We ran r²SCAN on scheelite-type potassium periodate and found that its εs is 5.7. In the lab, it shows a static permittivity of 5.09 (scheelite structure, polycrystal, 298 K).
We ran HSE on 1T-ZrSe2 (space group P-3m1) and found that its calculated band gap is 1.12 eV. In the lab, ZrSe2 (P-3m1) shows a band gap of 1.2 eV.
When orthorhombic calcium silicon nitride (at the r2SCAN geometry) is calculated with G0W0 from PBE, the calculated band gap is 5.10 eV. In the lab, it shows an optical gap of 4.16 eV (orthorhombic, approximate value, diffuse reflection spectrum).
We ran HSE06+D3 on MnB4 (space group P21/c) and found that its shear modulus of a randomly oriented polycrystal is 292 GPa, its Young's modulus of a randomly oriented polycrystal is 664 GPa, its isotropic transverse contraction ratio is 0.136, its C11 is 611 GPa, its C12 is 84.7 GPa and its C13 is 121 GPa.